compound  case  method  remark  result
clean Cu(111) surface  surface Cu atom (bonded to 9 Cu, and to N of the adsorbate; 0.3 Å above the adsorbate-free surface's top heavy atom; Cu-Cu 2.53 to 2.67 Å, Cu-adsorbate N 2.10 Å; one of 2 alike) beside intact adsorbed W(NtBu)2(NMe2)2, θ = 0.67 nm⁻²  PBEsol ΔSCF on r²SCAN+rVV10 geometries  its lab check passed, but had no case like this  EB(Cu 2p3/2) (EF = 0, calibrated to one experimental line) 932.70 eV; Cu 2p3/2 core-level shift with respect to the substrate line -0.11 eV
clean Cu2O(111)  surface Cu atom (bonded to O, and to Cl of the adsorbate; 0.6 Å below the adsorbate-free surface's top heavy atom) beside intact adsorbed SiMe3Cl, θ = 0.81 nm⁻²  PBEsol ΔSCF on r²SCAN+rVV10 geometries  its lab check passed, but had no case like this; another termination may be more stable; the surface is metastable, as it has a lower form; includes a rearrangement of the slab; its calibration, in a metal, may not carry over; at best metastable, as a reacted form is lower; less sure for a transition metal in a compound  BE(Cu 2p3/2) relative to E_vac of the surface prior to adsorption (single-line experimental calibration) 937.73 eV